Calculated properties

cubic CdO (cadmium monoxide) [F-43m], +1% biaxial strain in the (110) plane by GGA-PBEsol → softest optical mode frequency at q = 0 (negative if unstable) 325.2 1/cm
monoclinic ordered CoPdSi1.5Ge0.5 [Pm] by PET-OMat-S (machine-learned potential) → softest optical mode frequency at q = 0 (negative if unstable) 108.8 1/cm
WCrO6 [P21] by PET-OMat-S (machine-learned potential) → softest optical mode frequency at q = 0 (negative if unstable) 50.48 1/cm
GeSi2 [I-4m2], +2% uniaxial strain along [001] by GGA-PBE → softest optical mode frequency at q = 0 (negative if unstable) 99.28 1/cm
trigonal HfSSe [P3m1], -4.5% uniaxial strain along [0001], other dimensions held by rev-vdW-DF2 → softest optical mode frequency at q = 0 (negative if unstable) 108.5 1/cm
cubic barium metatitanate, -0.8% uniaxial strain along [110] by r²SCAN → softest optical mode frequency at q = 0 (negative if unstable) -234.4 1/cm
orthorhombic ordered Sn0.5Si0.5O2 [Cmmm] by r²SCAN → softest optical mode frequency at q = 0 (negative if unstable) 150.4 1/cm, orientationally averaged electronic relative permittivity εr,∞ 3.742
monoclinic TaTi3Si4 [Pm] by PET-MAD-S 1.6 (machine-learned potential) → softest optical mode frequency at q = 0 (negative if unstable) 136.4 1/cm
cubic Ca3ZnS4 [Pm-3m] by GGA-PBEsol → softest optical mode frequency at q = 0 (negative if unstable) -136.5 1/cm
wurtzite boron monophosphide, +1% biaxial strain in the (0001) plane, other dimensions held by SCAN → softest optical mode frequency at q = 0 (negative if unstable) 222.3 1/cm
monoclinic ordered Sn0.25Ge0.75Se0.25Te0.75 [Cm] by SevenNet-0 (machine-learned potential) → softest optical mode frequency at q = 0 (negative if unstable) 47.09 1/cm
hexagonal ordered W0.25Mo0.75S2 [P-6m2] by PET-OMat-S+D3(BJ) (machine-learned potential) → softest optical mode frequency at q = 0 (negative if unstable) 17.55 1/cm
Zr2Ge2PBr [P4mm] by PET-MAD-S 1.6 (machine-learned potential) → softest optical mode frequency at q = 0 (negative if unstable) 110.8 1/cm
AlB2-type vanadium diboride [P6/mmm], -1.6% uniaxial strain along [1-100] by GGA-PBE → softest optical mode frequency at q = 0 (negative if unstable) 461.4 1/cm
orthorhombic Ti2CdPb [Pmmm], +1.5% biaxial strain in the (001) plane by PET-OMAD-S (machine-learned potential) → softest optical mode frequency at q = 0 (negative if unstable) 86.55 1/cm
rhombohedral ordered InTe0.5Se0.5 [R3m] by LDA → softest optical mode frequency at q = 0 (negative if unstable) 36.16 1/cm